{"compound": "zinc-blende BP", "space_group": "F-43m", "system": "interstitial Cl, charge +1", "method": "r²SCAN", "distance between Cl and its nearest B neighbour [angstrom]": 1.75, "bond-stretching force constant k between Cl and its nearest B neighbor [eV/Å²]": 17.1, "distance between Cl and its nearest P neighbour [angstrom]": 1.93, "bond-stretching force constant k between Cl and its nearest P neighbor [eV/Å²]": 21.1, "distance between Cl and its 2nd closest neighboring B atom [angstrom]": 2.37, "Cl–B stretching force constant for the 2nd nearest B atom [eV/Å²]": 4.6}